Simulation summary

At the r2SCAN+rVV10+SOC level, a 2D form of ReSTe in R3m (2L) (remark: doubtful) shows a vacuum work function of 4.79 eV.
According to vdW-DF-cx, the PdSn4(001) surface in Ccce (slab thickness = 6.4 Å) has a vacuum work function of 4.05 eV.
According to DFT-PBEsol, the (101) surface of SrCa in P4/mmm (13.4 Å film) has a vacuum work function of 2.72 eV.
According to DFT-PBEsol, the IrGe(001) surface in Pnma (slab thickness = 12.5 Å) has a vacuum work function of 4.68 eV.
According to optB88-vdW, the Sc3InN4(11-20) surface in R-3m (slab thickness = 4.9 Å) has a vacuum work function of 4.29 eV.
At the DFT (LDA) level, V_Bi^{0} in a sheet of Bi2Sb2SeTe5 (calculated in a cell of 20 atoms) (remark: doubtful) shows a vacuum work function of 5.47 eV.
According to RPBE, a (010)-oriented film of NbMn (≈11-Å-thick layer, film plane {110} in the underlying cubic frame, outermost Mn exchanged for Fe) has a vacuum work function of 4.10 eV.
At the RPBE level, the VPtNi(010) surface in Imm2 (slab thickness = 9.1 Å) shows a vacuum work function of 4.09 eV.